Simulation summary

Within MACE-MPA-0 (machine-learned potential), Hf2ZrNiSi4 [Pm] (ε_[010] = -1%, uniaxial) is found to have an E_strain of 0.760 meV/atom and a uniaxial stress (+ tensile, − compressive) of -1.510 GPa. Within Stillinger-Weber (force field), CdZn3S3Se [P3m1] (+3% biaxial strain in the (0001) plane) is found to have an E_strain of 17.29 meV/atom and an average of the two in-plane principal stresses (tension taken as positive) of 4.176 GPa. LaLuAl2O6 [I-42m] (under biaxial strain of -1.2% in the (100) plane) was studied in PET-OMat-S (machine-learned potential), where its E_strain equals 4.037 meV/atom and its average of the two in-plane principal stresses (tension taken as positive) equals -5.187 GPa. Within DFT (PBE), Y2Fe5Ni5 [Amm2] (+2% biaxial strain in the (001) plane) (remark: doubtful) is found to have an E_strain of 7.761 meV/atom. Within DFT (PBE), a two-dimensional (2D) nanosheet of TiSnSSe3 (-1% uniaxial strain along the shortest lattice vector) is found to have an E_strain of 0.845 meV/atom and a 2D uniaxial stress σ (positive in tension) of -0.667 N/m. Hf2PtNiSn2 [R3m] (+1.5% (0001) biaxial strain, out-of-plane dimension fixed) was studied in DFT (PBEsol), where its E_strain equals 8.955 meV/atom and its average of the two in-plane principal stresses (tension taken as positive) equals 4.803 GPa. ordered NiGe0.5Si0.5 [Pmc21] (-3.6% strain along [100], no Poisson relaxation) was studied in RPBE (remark: doubtful: it includes the strain energy of another functional's geometry), where its E_strain equals 43.19 meV/atom. Within DFT (r2SCAN), Au2ZnSnTe4 [I-42m] (+2.25% shear strain between [110] and [001]) (remark: doubtful: it includes the strain energy of another functional's geometry) is found to have an E_strain of 1.200 meV/atom.